crystal, space group, case, theory, remark, result
europium strontium vanadium oxide (EuSrVO4), #107, -, LAK, doubtful, density of states within about 0.2 eV of the Fermi energy 0.531 states/eV per atom; spin polarization near the Fermi level 99.97 %
CdIn2SiO6, #123, -, GGA-PBE, -, density of states within about 0.2 eV of the Fermi energy 0.205 states/eV per atom
tungsten iridium oxide (WIrO6), #123, uniaxial [001] strain of -1.2%, GGA-PBE, -, density of states within about 0.2 eV of the Fermi energy 0.377 states/eV per atom
Mg2SbBr, #166, -, GGA-PBEsol, -, density of states within about 0.2 eV of the Fermi energy 0.053 states/eV per atom
intermetallic Ba4MgCdSn2, #166, -, r²SCAN, -, density of states within about 0.2 eV of the Fermi energy 0.213 states/eV per atom
zirconium titanium nitride (ZrTiN2), #166, under an applied pressure of 20 GPa, WC, -, density of states within about 0.2 eV of the Fermi energy 0.364 states/eV per atom
palladium platinum germanide (PdPt5Ge3), #38, under an applied pressure of 8 GPa, GGA-PBE, -, density of states within about 0.2 eV of the Fermi energy 0.218 states/eV per atom
hafnium zirconium tin sulfide (HfZrSnS6), #156, -, rev-vdW-DF2, -, density of states within about 0.2 eV of the Fermi energy 0.400 states/eV per atom
palladium nickel silicide (PdNi3Si4), #6, "(001) biaxial strain, ε = -0.75%", r²SCAN, -, density of states within about 0.2 eV of the Fermi energy 0.249 states/eV per atom
FeGa2Te4, P-42m, +1% biaxial strain in the (001) plane, GGA-PBEsol, not the ground state, density of states within about 0.2 eV of the Fermi energy 0.469 states/eV per atom; spin polarization near the Fermi level -62.08 %; largest on-site spin moment 3.026 μ_B; E_strained − E_unstrained 0.877 meV/atom; mean in-plane normal stress in the tension-positive convention 0.518 GPa
Ni4GeSi3, #6, "(001) biaxial strain, ε = -0.8%", GGA-PBE, -, density of states within about 0.2 eV of the Fermi energy 0.309 states/eV per atom; E_strained − E_unstrained 1.345 meV/atom; mean in-plane normal stress in the tension-positive convention -2.102 GPa
intermetallic PdAuBi8, #21, -, vdW-DF-C09, -, density of states within about 0.2 eV of the Fermi energy 0.582 states/eV per atom
platinum palladium nickel germanide (PtPdNi2Ge4), #6, -, LDA, -, density of states within about 0.2 eV of the Fermi energy 0.317 states/eV per atom
platinum cadmium sulfide (PtCdS2), #123, -, r²SCAN, -, density of states within about 0.2 eV of the Fermi energy 0.279 states/eV per atom; avg. Fermi velocity v_F 9.601 10⁵ m/s
ReB2-type ruthenium diboride, -, -, GGA-PBE, -, density of states within about 0.2 eV of the Fermi energy 0.349 states/eV per atom
SnSeTe, #160, -, rev-vdW-DF2, -, density of states within about 0.2 eV of the Fermi energy 0.675 states/eV per atom; avg. Fermi velocity v_F 6.217 10⁵ m/s